Computed values

Within r²SCAN, the (0001) surface plane of hcp Ba in P6_3/mmc, #194 (film 10.7 angstroms in thickness) is found to have a surface energy per unit area of 0.33 J/m².
Within HSEsol, the (11-20) surface of AuIn2Sn2Sb in R-3m (5.4 Å film) (remark: doubtful: it includes the strain energy of another functional's geometry) is found to have a surface energy per unit area of 0.39 J/m².
The (100) surface of ZrNbSb in Pnma (11.0 Å film) was studied in PBEsol, where its surface energy per unit area equals 2.30 J/m².
The (110) surface of Al2AsBi in I-42d (10.6 Å film) was studied in PBEsol, where its surface energy per unit area equals 0.60 J/m².
The (11-20) surface plane of HfZrCTe in P-3m1, #164 (film 7.0 angstroms in thickness) was studied in rev-vdW-DF2 (remark: doubtful: it includes the strain energy of another functional's geometry), where its surface energy per unit area equals 1.84 J/m².
Within r2SCAN+SOC, the (100) surface plane of HfZr2N in Cmc2_1, #36 (film 4.8 angstroms in thickness) (remark: doubtful: it includes the strain energy of another functional's geometry) is found to have a surface energy per unit area of 2.14 J/m².
Within N12, the (10-11) surface of Ca4S3 in R-3m (10.2 Å film) (remark: doubtful: it includes the strain energy of another functional's geometry) is found to have a surface energy per unit area of 0.96 J/m².
Within optB88-vdW, the (010) surface of Rh3Zn2Al in Cmmm (18.9 Å film) (remark: doubtful: it includes the strain energy of another functional's geometry) is found to have a surface energy per unit area of 2.19 J/m².
The (100) surface of SrRu2SiP in I4mm (6.2 Å film) was studied in HSEsol (remark: doubtful: it includes the strain energy of another functional's geometry), where its surface energy per unit area equals 2.01 J/m².
The (110) surface plane of BaCa2Mg in P4/mmm, #123 (film 11.1 angstroms in thickness) was studied in PBEsol+D3 (remark: doubtful: it includes the strain energy of another functional's geometry), where its surface energy per unit area equals 0.52 J/m².
The (100) surface of BaPdSi3 in I4mm (6.6 Å film) was studied in r²SCAN, where its surface energy per unit area equals 0.82 J/m².
Within WC, the (11-20) surface plane of NiAs-type AlP (film 8.9 angstroms in thickness) (remark: doubtful: it includes the strain energy of another functional's geometry) is found to have a surface energy per unit area of 1.14 J/m².
The (110) surface plane of BaYIn2 in P4/mmm, #123 (film 13.8 angstroms in thickness) was studied in r2SCAN+SOC, where its surface energy per unit area equals 0.67 J/m².
Within HSE06, the (100) surface of PdAu2Zn6 in C2/m (4.2 Å film) (remark: doubtful: it includes the strain energy of another functional's geometry) is found to have a surface energy per unit area of 1.11 J/m².
Within r2SCAN+rVV10, the (010) surface plane of Sc3AsTe in P2_1/m, #11 (film 7.9 angstroms in thickness) is found to have a surface energy per unit area of 1.38 J/m².
The (100) surface plane of VRh in Cmmm, #65 (film 14.4 angstroms in thickness) was studied in HISS (remark: doubtful: it includes the strain energy of another functional's geometry), where its surface energy per unit area equals 3.34 J/m².
The (101) surface plane of Mo4Rh5Zn in P4/mmm, #123 (film 10.8 angstroms in thickness) was studied in r²SCAN, where its surface energy per unit area equals 2.76 J/m².
Within PET-OMat-S (machine-learned potential), the (001) surface plane of CrB-type MnB (film 4.4 angstroms in thickness) is found to have a surface energy per unit area of 3.16 J/m².
The (11-20) surface plane of TlO3Cl in R3m, #160 (film 6.0 angstroms in thickness) was studied in LDA, where its surface energy per unit area equals 0.32 J/m².
The (10-11) surface plane of HfMn6Sn6 in P6/mmm, #191 (film 4.1 angstroms in thickness) was studied in r²SCAN (remark: doubtful), where its surface energy per unit area equals 0.88 J/m².
Within r2SCAN+D4+SOC, the (010) surface plane of BaZnGa in Pnma, #62 (film 7.3 angstroms in thickness) (remark: doubtful: it includes the strain energy of another functional's geometry) is found to have a surface energy per unit area of 0.70 J/m².
The (100) surface of TaNb2Al9 in C2/m (8.5 Å film) was studied in optB88-vdW (remark: doubtful: it includes the strain energy of another functional's geometry), where its surface energy per unit area equals 2.30 J/m².
The (010) surface plane of La4AuBr5 in C2/m, #12 (film 4.1 angstroms in thickness) was studied in PBEsol, where its surface energy per unit area equals 0.54 J/m².
The (11-20) surface of UCuGe in P-6m2 (4.1 Å film) was studied in HSE06 (remark: doubtful: it includes the strain energy of another functional's geometry), where its surface energy per unit area equals 1.57 J/m².